Relaxed structures from a DFT study of Cu on Si's site at the Si core of the Frank partial of vacancy type in SiC (P63mc)

They can include metastable forms and reference structures, such as a clean host or a free molecule. Learned potentials proposed many of the starting structures, and made any amorphous part.

The defect in the dipole's cell (C360CuSi359, charge -3), relaxed in r2SCAN:
720
Lattice="15.9459 -19.0004 0.0069 16.0182 19.0004 0.1043 0 0 12.3107" pbc="T T T"
C 14.195 -6.486 0.043
C 19.477 -6.554 0.06
Si 15.981 -5.931 0.057
Si 21.233 -5.871 0.066
C 16.025 -4.06 0.084
C 21.237 -4.017 0.08
C 10.708 -3.706 0.059
Si 17.791 -3.439 0.085
Si 12.548 -3.335 0.088
Si 22.976 -3.336 0.093
C 17.859 -1.568 0.106
C 23.068 -1.485 0.132
Si 16.126 -0.935 0.124
Si 21.308 -0.93 0.113
C 16.111 0.93 0.141
C 21.233 0.903 0.105
Si 19.52 1.542 0.112
C 8.988 2.865 0.113
C 24.702 3.136 0.113
C 14.291 3.411 0.138
C 19.493 3.417 0.105
Si 10.733 3.748 0.141
Si 21.265 3.965 0.097
Si 16.034 4.055 0.121
C 10.69 5.606 0.106
Si 7.118 5.747 0.063
C 16.012 5.929 0.103
Si 12.46 6.378 0.106
Si 17.777 6.565 0.095
C 7.13 7.654 0.063
C 12.47 8.255 0.09
Si 10.662 8.69 0.083
Si 15.995 9.078 0.084
C 10.665 10.569 0.068
C 12.688 -1.509 0.161
Si 10.978 -0.869 0.217
C 28.167 -0.38 0.176
Si 14.383 1.551 0.173
C 11.04 0.92 0.274
Si 24.357 1.35 0.302
Si 9.22 1.024 0.387
Si 6.351 0.228 1.224
C 8 -3.318 1.406
Si 4.457 -2.308 1.426
C 4.497 -0.359 1.354
C 16.788 -16.757 1.488
C 18.621 -14.202 1.526
C 13.237 -14.034 1.519
Si 15.029 -13.494 1.523
Si 20.405 -13.521 1.549
C 15.046 -11.568 1.547
C 9.732 -11.082 1.533
Si 13.287 -10.822 1.542
C 7.946 -8.385 1.507
Si 11.515 -8.146 1.541
C 6.168 -5.676 1.48
Si 7.971 -5.226 1.464
C 2.635 -2.906 1.459
Si 0.791 0.314 1.456
C 6.35 2.285 1.48
Si 2.658 2.872 1.479
C 20.404 -11.59 1.573
Si 18.608 -11 1.562
C 18.599 -9.1 1.578
C 13.268 -8.925 1.556
C 23.928 -8.747 1.602
Si 16.83 -8.459 1.574
Si 22.12 -8.306 1.594
C 16.842 -6.569 1.594
C 22.118 -6.444 1.604
C 11.52 -6.261 1.555
Si 18.609 -5.94 1.601
Si 13.339 -5.831 1.584
Si 23.871 -5.714 1.611
C 18.637 -4.07 1.621
C 13.395 -3.981 1.623
C 23.845 -3.907 1.619
Si 15.18 -3.418 1.628
Si 20.389 -3.41 1.623
Si 9.817 -3.011 1.601
Si 25.49 -2.959 1.607
C 29.13 -2.966 1.614
C 20.457 -1.556 1.647
Si 24.207 -1.093 1.616
Si 18.716 -0.937 1.65
C 30.933 -0.314 1.591
C 25.309 0.431 1.613
Si 27.236 0.489 1.552
Si 22.208 1.501 1.615
C 27.378 2.516 1.606
Si 29.185 3.012 1.6
Si 8.036 3.308 1.626
C 22.099 3.365 1.64
Si 23.891 3.816 1.646
Si 18.651 4.047 1.648
C 8.031 5.218 1.614
C 23.935 5.667 1.634
C 13.372 5.841 1.647
C 18.644 5.926 1.634
Si 25.762 6.013 1.629
Si 9.778 6.1 1.638
Si 15.129 6.536 1.64
Si 20.426 6.492 1.628
C 9.8 7.983 1.624
Si 7.985 8.378 1.604
C 15.124 8.422 1.625
C 20.422 8.382 1.618
Si 23.997 8.72 1.622
Si 13.331 8.947 1.626
Si 18.661 9.07 1.618
C 13.32 10.844 1.612
C 18.646 10.97 1.607
Si 11.511 11.316 1.604
Si 22.205 11.412 1.605
Si 16.861 11.63 1.608
C 11.496 13.229 1.596
C 16.848 13.549 1.596
Si 13.228 14.095 1.605
Si 18.641 14.171 1.586
Si 14.978 16.752 1.588
C 15.27 -1.554 1.664
Si 13.547 -0.914 1.697
C 13.562 0.927 1.726
C 18.679 0.926 1.656
Si 16.954 1.56 1.673
C 11.678 3.322 1.69
C 16.895 3.438 1.659
Si 13.41 3.991 1.675
C 9.949 -1.178 1.786
Si 11.825 1.508 1.787
C 8.763 -0.069 2.036
C 7.284 -0.561 2.606
Si 7.181 -2.512 2.9
Si 3.567 0.301 2.931
C 14.052 -16.696 3.038
Si 15.871 -16.107 3.033
Si 8.85 -7.85 3.045
C 8.834 -5.948 3.021
Si 5.315 -4.95 3.013
C 5.35 -3.005 2.974
C 1.736 -0.329 2.98
C 3.59 2.235 3.008
Si 5.402 2.906 3.029
C 15.918 -14.174 3.059
Si 17.711 -13.561 3.068
Si 12.388 -13.299 3.061
C 17.72 -11.639 3.095
C 12.39 -11.376 3.079
Si 15.943 -10.972 3.09
Si 21.266 -10.887 3.121
Si 10.641 -10.567 3.071
C 15.937 -9.073 3.107
C 21.254 -9.001 3.127
C 10.604 -8.67 3.076
Si 14.179 -8.366 3.1
Si 19.474 -8.437 3.122
Si 24.803 -8.038 3.146
C 19.48 -6.551 3.138
C 14.195 -6.486 3.121
C 24.805 -6.175 3.148
Si 15.981 -5.93 3.135
Si 21.238 -5.866 3.144
Si 10.662 -5.571 3.093
Si 26.525 -5.247 3.147
C 10.708 -3.706 3.136
C 26.492 -3.326 3.147
Si 28.177 -2.32 3.139
C 28.093 -0.274 3.15
Si 29.971 0.34 3.124
Si 26.564 3.314 3.145
C 5.386 4.87 3.08
Si 7.118 5.746 3.14
C 7.13 7.653 3.14
C 10.668 10.565 3.146
C 21.306 10.844 3.145
C 15.979 10.975 3.149
Si 19.541 11.582 3.143
C 14.156 13.481 3.143
C 19.533 13.502 3.127
Si 15.933 14.185 3.135
C 15.918 16.107 3.125
Si 17.732 16.747 3.104
C 16.026 -4.06 3.162
C 21.249 -4.006 3.156
Si 17.791 -3.438 3.163
Si 12.547 -3.335 3.165
Si 22.994 -3.316 3.153
C 17.859 -1.567 3.187
C 12.686 -1.509 3.239
C 23.149 -1.431 3.159
Si 16.127 -0.935 3.203
Si 21.355 -0.905 3.168
C 16.119 0.93 3.219
C 21.277 0.914 3.174
Si 24.491 1.251 3.202
Si 19.553 1.538 3.188
C 8.988 2.865 3.19
C 24.732 3.103 3.157
C 14.292 3.41 3.216
C 19.495 3.415 3.185
Si 10.732 3.747 3.218
Si 21.266 3.966 3.181
Si 16.036 4.054 3.198
C 26.613 5.259 3.163
C 10.69 5.605 3.184
C 21.28 5.842 3.171
C 16.012 5.928 3.18
Si 23.081 6.328 3.167
Si 12.46 6.377 3.183
Si 17.777 6.565 3.172
C 23.077 8.209 3.161
C 12.471 8.253 3.167
C 17.771 8.458 3.159
Si 10.664 8.687 3.161
Si 21.325 8.95 3.156
Si 15.996 9.076 3.161
Si 14.179 11.553 3.15
Si 10.978 -0.869 3.294
Si 14.388 1.55 3.251
C 11.039 0.92 3.352
Si 9.22 1.024 3.465
Si 6.353 0.228 4.302
C 4.501 -0.359 4.432
Si 7.971 -5.226 4.543
C 8 -3.318 4.484
C 2.638 -2.907 4.537
Si 4.459 -2.308 4.504
Si 0.793 0.316 4.531
C 16.79 -16.756 4.567
C 18.621 -14.202 4.604
C 13.242 -14.033 4.599
Si 15.033 -13.492 4.604
Si 20.405 -13.521 4.627
C 15.047 -11.568 4.625
C 9.735 -11.092 4.606
Si 18.608 -11 4.64
Si 13.288 -10.822 4.621
C 13.269 -8.925 4.634
C 7.948 -8.383 4.585
Si 11.516 -8.144 4.619
C 11.52 -6.26 4.632
C 6.168 -5.676 4.558
C 6.351 2.285 4.558
Si 2.661 2.872 4.558
C 20.404 -11.591 4.651
C 18.599 -9.099 4.655
C 23.927 -8.751 4.681
Si 16.83 -8.458 4.651
Si 22.121 -8.307 4.671
C 16.843 -6.568 4.671
C 22.119 -6.442 4.681
Si 18.611 -5.937 4.678
Si 13.339 -5.831 4.662
Si 23.871 -5.708 4.685
C 18.643 -4.066 4.697
C 13.395 -3.981 4.7
C 23.844 -3.895 4.689
Si 15.179 -3.417 4.705
Si 20.398 -3.402 4.696
Si 9.817 -3.011 4.679
Si 25.492 -2.955 4.688
C 29.121 -2.943 4.68
C 15.267 -1.554 4.74
C 20.485 -1.546 4.708
Si 24.231 -1.068 4.691
Si 18.734 -0.936 4.719
C 30.913 -0.313 4.663
C 25.357 0.444 4.683
Si 27.235 0.514 4.68
C 18.696 0.926 4.732
Si 22.278 1.465 4.721
Si 16.965 1.56 4.749
C 27.387 2.527 4.69
Si 29.195 3.019 4.688
Si 8.036 3.308 4.704
C 22.117 3.339 4.712
C 16.895 3.437 4.737
Si 23.904 3.788 4.698
Si 18.649 4.046 4.722
C 8.031 5.218 4.692
C 23.942 5.649 4.699
C 13.373 5.841 4.725
C 18.643 5.926 4.711
Si 25.766 5.999 4.702
Si 9.779 6.1 4.716
Si 15.129 6.535 4.717
Si 20.422 6.498 4.704
C 9.801 7.982 4.702
Si 7.985 8.375 4.682
C 15.126 8.42 4.703
C 20.419 8.386 4.695
Si 23.998 8.722 4.697
Si 13.332 8.943 4.703
Si 18.66 9.071 4.696
C 13.321 10.838 4.69
C 18.645 10.97 4.685
Si 11.514 11.308 4.686
Si 22.205 11.411 4.682
Si 16.862 11.629 4.685
C 11.5 13.219 4.68
C 16.85 13.547 4.673
Si 13.226 14.093 4.678
Si 18.642 14.17 4.663
Si 14.979 16.752 4.662
Si 13.545 -0.914 4.774
C 13.562 0.927 4.801
C 11.678 3.322 4.768
Si 13.411 3.99 4.752
C 9.949 -1.178 4.864
Si 11.825 1.508 4.864
C 8.764 -0.07 5.114
C 7.285 -0.562 5.684
Si 7.181 -2.512 5.979
Si 3.567 0.301 6.007
C 14.052 -16.696 6.119
Si 15.871 -16.107 6.116
C 15.918 -14.174 6.139
Si 17.711 -13.561 6.148
Si 12.387 -13.3 6.143
Si 10.64 -10.567 6.146
Si 8.85 -7.85 6.124
C 8.834 -5.948 6.1
Si 5.315 -4.95 6.091
C 5.35 -3.005 6.052
C 1.736 -0.329 6.052
C 3.591 2.235 6.087
Si 5.402 2.906 6.107
C 17.72 -11.639 6.173
C 12.389 -11.376 6.156
Si 15.943 -10.972 6.169
Si 21.266 -10.887 6.198
C 15.937 -9.074 6.184
C 21.254 -9 6.205
C 10.604 -8.67 6.152
Si 14.179 -8.366 6.178
Si 19.474 -8.437 6.199
Si 24.803 -8.038 6.222
C 19.48 -6.551 6.215
C 14.195 -6.486 6.198
C 24.805 -6.175 6.221
Si 15.981 -5.93 6.212
Si 21.238 -5.866 6.22
Si 10.662 -5.571 6.171
Si 26.525 -5.247 6.227
C 16.026 -4.06 6.238
C 21.249 -4.006 6.231
C 10.708 -3.706 6.214
Si 17.791 -3.438 6.237
Si 12.547 -3.335 6.243
Si 22.994 -3.316 6.227
C 26.492 -3.326 6.227
Si 28.176 -2.32 6.223
C 23.149 -1.431 6.228
Si 21.355 -0.906 6.248
C 28.091 -0.275 6.207
Si 29.97 0.34 6.215
Si 24.497 1.25 6.158
C 24.728 3.1 6.236
Si 26.563 3.313 6.242
Si 21.264 3.968 6.241
C 5.386 4.87 6.158
C 26.612 5.257 6.24
Si 7.118 5.747 6.219
C 21.28 5.843 6.238
Si 23.08 6.328 6.232
Si 17.777 6.565 6.249
C 7.13 7.653 6.219
C 23.077 8.208 6.233
C 12.471 8.253 6.246
C 17.771 8.458 6.237
Si 10.664 8.687 6.24
Si 21.325 8.95 6.232
Si 15.996 9.076 6.239
C 10.668 10.565 6.226
C 21.306 10.844 6.223
C 15.979 10.975 6.227
Si 14.179 11.553 6.225
Si 19.541 11.582 6.221
C 14.156 13.481 6.214
C 19.533 13.502 6.205
Si 15.933 14.184 6.21
C 15.918 16.107 6.197
Si 17.732 16.747 6.179
C 17.858 -1.567 6.252
C 12.686 -1.509 6.316
Si 16.126 -0.935 6.274
C 16.117 0.93 6.291
C 21.279 0.915 6.27
Si 19.553 1.54 6.27
Si 14.387 1.55 6.326
C 8.988 2.865 6.268
C 14.292 3.41 6.293
C 19.495 3.416 6.259
Si 10.732 3.747 6.296
Si 16.035 4.054 6.275
C 10.69 5.605 6.262
C 16.012 5.928 6.258
Si 12.46 6.377 6.261
Si 10.978 -0.869 6.372
C 11.039 0.92 6.429
Si 9.22 1.024 6.542
Si 6.351 0.228 7.381
C 4.497 -0.359 7.511
C 16.788 -16.757 7.647
C 6.168 -5.676 7.636
Si 7.971 -5.226 7.62
C 8 -3.318 7.562
C 2.636 -2.907 7.614
Si 4.457 -2.308 7.582
Si 0.792 0.314 7.605
C 6.35 2.285 7.636
Si 2.658 2.872 7.637
C 18.621 -14.202 7.682
C 13.236 -14.035 7.678
Si 15.028 -13.495 7.684
Si 20.405 -13.521 7.705
C 15.046 -11.569 7.703
C 20.404 -11.59 7.73
C 9.731 -11.083 7.679
Si 18.608 -11 7.718
Si 13.287 -10.823 7.7
C 18.599 -9.1 7.733
C 13.268 -8.925 7.711
Si 16.83 -8.459 7.729
C 7.946 -8.385 7.662
Si 22.12 -8.306 7.748
Si 11.515 -8.146 7.697
C 16.842 -6.569 7.748
C 11.52 -6.261 7.71
Si 13.339 -5.831 7.739
C 29.131 -2.967 7.746
C 30.934 -0.315 7.733
Si 18.641 14.171 7.741
Si 14.979 16.751 7.737
C 23.928 -8.746 7.76
C 22.118 -6.443 7.758
Si 18.609 -5.94 7.756
Si 23.871 -5.713 7.759
C 18.637 -4.07 7.772
C 13.395 -3.981 7.777
C 23.844 -3.907 7.76
Si 15.18 -3.418 7.782
Si 20.389 -3.41 7.768
Si 9.817 -3.011 7.756
Si 25.49 -2.959 7.77
C 15.27 -1.553 7.816
C 20.456 -1.556 7.768
Si 24.205 -1.096 7.769
Si 18.715 -0.937 7.788
C 25.298 0.434 7.76
Si 27.232 0.491 7.811
C 18.677 0.926 7.806
Si 22.187 1.507 7.833
Si 16.952 1.56 7.824
C 27.376 2.515 7.775
Si 29.184 3.011 7.775
Si 8.036 3.308 7.782
C 11.678 3.322 7.845
C 16.895 3.438 7.814
C 22.094 3.368 7.784
Si 23.888 3.814 7.754
Si 13.41 3.991 7.829
Si 18.65 4.047 7.798
C 8.031 5.218 7.77
C 23.934 5.665 7.764
C 13.372 5.841 7.803
C 18.644 5.926 7.789
Si 25.761 6.012 7.776
Si 9.778 6.1 7.794
Si 15.129 6.536 7.795
Si 20.426 6.493 7.78
C 9.8 7.983 7.78
Si 7.985 8.378 7.761
C 15.124 8.422 7.781
C 20.421 8.382 7.773
Si 23.997 8.72 7.773
Si 13.331 8.947 7.781
Si 18.661 9.07 7.774
C 13.32 10.844 7.768
C 18.646 10.97 7.762
Si 11.511 11.316 7.767
Si 22.205 11.411 7.76
Si 16.861 11.63 7.763
C 11.496 13.229 7.764
C 16.848 13.549 7.751
Si 13.228 14.095 7.751
C 9.949 -1.178 7.941
Si 13.546 -0.914 7.851
C 13.562 0.928 7.877
Si 11.825 1.508 7.941
C 8.763 -0.07 8.192
C 7.284 -0.562 8.762
C 5.349 -3.005 9.13
Si 7.18 -2.512 9.056
C 1.729 -0.329 9.133
Si 3.562 0.301 9.086
Si 24.348 1.348 9.084
C 14.038 -16.703 9.197
Si 15.855 -16.112 9.194
C 15.916 -14.175 9.217
Si 17.708 -13.563 9.225
Si 12.377 -13.3 9.223
C 12.387 -11.374 9.234
Si 15.943 -10.971 9.246
Si 10.637 -10.571 9.225
C 10.602 -8.672 9.231
Si 8.849 -7.851 9.201
C 8.834 -5.949 9.177
Si 10.661 -5.572 9.248
Si 5.314 -4.95 9.168
C 28.168 -0.38 9.178
C 3.589 2.235 9.165
Si 5.4 2.905 9.185
C 5.385 4.87 9.236
C 17.72 -11.639 9.25
Si 21.266 -10.885 9.277
C 15.937 -9.073 9.261
C 21.254 -8.997 9.284
Si 14.178 -8.366 9.256
Si 19.473 -8.438 9.277
Si 24.802 -8.028 9.303
C 19.477 -6.554 9.293
C 14.195 -6.486 9.276
C 24.803 -6.16 9.304
Si 15.98 -5.931 9.289
Si 21.233 -5.871 9.297
Si 26.52 -5.222 9.312
C 16.025 -4.06 9.316
C 21.237 -4.016 9.307
C 10.708 -3.706 9.292
Si 17.79 -3.439 9.315
Si 12.548 -3.335 9.32
Si 22.976 -3.335 9.289
C 26.485 -3.291 9.314
Si 28.192 -2.287 9.28
C 17.859 -1.568 9.333
C 23.068 -1.483 9.258
Si 21.306 -0.93 9.303
Si 29.934 0.316 9.28
C 21.225 0.903 9.338
Si 19.514 1.543 9.346
C 8.988 2.865 9.346
C 24.699 3.133 9.283
Si 26.553 3.327 9.322
C 19.492 3.417 9.34
Si 21.263 3.968 9.329
C 26.593 5.278 9.303
C 10.69 5.606 9.34
Si 7.117 5.747 9.296
C 21.28 5.839 9.325
C 16.012 5.929 9.335
Si 23.083 6.319 9.315
Si 12.46 6.378 9.339
Si 17.777 6.565 9.327
C 7.13 7.654 9.296
C 23.079 8.202 9.313
C 12.47 8.255 9.323
C 17.771 8.459 9.315
Si 10.662 8.69 9.317
Si 21.326 8.948 9.311
Si 15.995 9.078 9.317
C 10.665 10.569 9.304
C 21.307 10.842 9.301
C 15.977 10.977 9.305
Si 14.177 11.56 9.305
Si 19.541 11.582 9.299
C 14.154 13.49 9.295
C 19.533 13.502 9.283
Si 15.931 14.188 9.289
C 15.915 16.109 9.276
Si 17.728 16.748 9.258
C 12.688 -1.509 9.394
Si 10.978 -0.869 9.45
Si 16.126 -0.935 9.354
C 16.111 0.93 9.37
Si 14.383 1.551 9.404
C 14.291 3.411 9.371
Si 10.733 3.748 9.374
Si 16.034 4.055 9.353
C 11.04 0.92 9.506
Si 9.22 1.024 9.62
Si 6.351 0.228 10.458
C 8 -3.318 10.639
C 4.497 -0.36 10.588
C 16.784 -16.759 10.722
C 7.946 -8.386 10.74
C 6.167 -5.676 10.714
Si 7.971 -5.226 10.698
C 2.635 -2.906 10.692
Si 4.456 -2.308 10.659
Si 0.776 0.313 10.686
C 6.35 2.285 10.713
Si 2.655 2.871 10.713
C 18.62 -14.203 10.759
C 13.243 -14.021 10.754
Si 15.027 -13.49 10.759
Si 20.404 -13.521 10.782
C 15.049 -11.563 10.781
C 20.404 -11.59 10.807
C 9.728 -11.091 10.762
Si 18.607 -11.001 10.795
Si 13.288 -10.823 10.776
C 18.598 -9.101 10.811
C 13.268 -8.925 10.789
C 23.928 -8.746 10.836
Si 16.829 -8.459 10.806
Si 22.125 -8.297 10.826
Si 11.515 -8.146 10.774
C 16.841 -6.57 10.826
C 22.125 -6.428 10.836
C 11.52 -6.261 10.788
Si 18.607 -5.94 10.834
Si 13.339 -5.831 10.817
Si 23.88 -5.673 10.84
C 23.855 -3.843 10.845
Si 9.817 -3.011 10.834
C 29.123 -2.94 10.835
Si 25.493 -2.831 10.844
C 30.911 -0.319 10.818
Cu 27.502 0.613 10.833
C 27.328 2.663 10.847
Si 29.14 3.009 10.843
C 8.031 5.218 10.847
Si 7.984 8.379 10.837
C 13.32 10.844 10.845
C 18.645 10.971 10.84
Si 11.512 11.319 10.841
Si 22.205 11.411 10.838
Si 16.861 11.632 10.841
C 11.498 13.23 10.836
C 16.847 13.55 10.829
Si 13.224 14.111 10.834
Si 18.64 14.171 10.819
Si 14.972 16.755 10.817
C 18.637 -4.07 10.852
C 13.395 -3.981 10.855
Si 15.18 -3.418 10.86
Si 20.39 -3.413 10.851
C 15.27 -1.553 10.895
C 20.462 -1.556 10.863
Si 23.941 -1.043 10.851
Si 13.547 -0.914 10.929
Si 18.714 -0.939 10.875
C 23.917 0.78 10.852
C 18.665 0.924 10.887
Si 22.107 1.439 10.873
Si 16.944 1.56 10.905
Si 8.036 3.307 10.86
C 11.678 3.322 10.923
C 22.106 3.307 10.867
C 16.892 3.438 10.892
Si 23.895 3.773 10.855
Si 13.41 3.991 10.907
Si 18.646 4.049 10.879
C 23.931 5.636 10.855
C 13.372 5.842 10.881
C 18.643 5.927 10.867
Si 25.757 6 10.858
Si 9.778 6.101 10.871
Si 15.129 6.537 10.873
Si 20.424 6.497 10.86
C 9.8 7.983 10.857
C 15.124 8.422 10.859
C 20.42 8.384 10.851
Si 23.997 8.719 10.853
Si 13.331 8.948 10.859
Si 18.66 9.071 10.851
C 9.949 -1.178 11.019
C 13.561 0.928 10.957
Si 11.825 1.508 11.019
C 8.764 -0.07 11.269
C 7.284 -0.562 11.839
Si 7.18 -2.512 12.133
Si 5.314 -4.95 12.246
C 5.349 -3.005 12.207
C 1.729 -0.329 12.21
Si 3.561 0.301 12.163
C 3.589 2.235 12.241
C 14.038 -16.702 12.271
Si 15.855 -16.112 12.265
C 15.916 -14.175 12.292
Si 17.708 -13.563 12.302
Si 12.378 -13.299 12.292
C 17.72 -11.639 12.328
C 12.388 -11.373 12.312
Si 15.943 -10.971 12.323
Si 10.638 -10.571 12.303
C 15.937 -9.073 12.341
C 10.602 -8.672 12.308
Si 14.178 -8.366 12.333
Si 8.849 -7.851 12.278
C 8.834 -5.949 12.254
Si 10.661 -5.572 12.326
Si 5.4 2.905 12.261
C 5.385 4.87 12.313
Si 17.728 16.748 12.336
Si 21.266 -10.885 12.352
C 21.254 -8.997 12.358
Si 19.473 -8.438 12.354
Si 24.802 -8.028 12.375
C 24.803 -6.16 12.376
Si 26.52 -5.222 12.372
C 26.485 -3.291 12.371
Si 28.192 -2.286 12.392
Si 29.932 0.316 12.369
Si 26.555 3.33 12.376
C 26.594 5.28 12.41
C 21.281 5.837 12.396
Si 23.083 6.319 12.396
C 23.079 8.202 12.391
C 17.771 8.459 12.393
Si 21.326 8.948 12.389
C 21.307 10.843 12.379
C 15.977 10.977 12.382
Si 14.177 11.56 12.381
Si 19.541 11.582 12.376
C 14.154 13.49 12.373
C 19.533 13.502 12.36
Si 15.931 14.188 12.367
C 15.915 16.109 12.356
